According to r2SCAN meta-GGA, Heusler Cu2ZrAl in Fm-3m has a cell volume per atom of 14.9 Å³ per atom.
According to r2SCAN+U, MnCO3 in P2/c has a ΔE<sub>f</sub> of -1.82 eV atom⁻¹. In experiments on MnCO3 (rhodochrosite, R-3c), the formation enthalpy is -894.1 kJ/mol (298.15 K).
According to r2SCAN meta-GGA, RbCd3PdO5 in P2/m has a computed band gap of 0.23 eV.
According to r2SCAN meta-GGA, monoclinic Ni<sub>2</sub>La<sub>2</sub>I in C2/m, #12 has a largest atomic magnetic moment of 0.09 μB, a saturation magnetisation μ_0M_s of 0.02 T, an abs(P(E<sub>F</sub>)) of 4 % and a FM stabilisation energy against the most favourable competing order of 1 meV per magnetic atom.
At the r2SCAN meta-GGA level, monoclinic CdCuO<sub>2</sub> in C2, #5 shows a crystal density of 7.12 g/cm3 and a cohesive energy per atom of 3.58 eV atom⁻¹.
At the PBE against the same structure level, hexagonal hafnium dioxide (HfO<sub>2</sub>) in P-62m, #189 (compare: structure) shows a PBE energy above the lower-lying structure in the trial's report of 172 meV/atom.
At the r2SCAN meta-GGA level, orthorhombic CaPtC<sub>2</sub>N<sub>2</sub> in Immm, #71 shows a crystal density of 4.66 g/cm3, an energy relative to competing phases of 237 meV/atom and a cohesive energy per atom of 5.87 eV atom⁻¹.
According to G0W0 from r2SCAN, orthorhombic NaPS<sub>3</sub> in C222<sub>1</sub>, #20 has a smallest direct quasiparticle gap from G0W0 on top of r2SCAN of 4.77 eV and a difference between the direct and fundamental band gaps (G0W0 from r2SCAN) of 0.24 eV.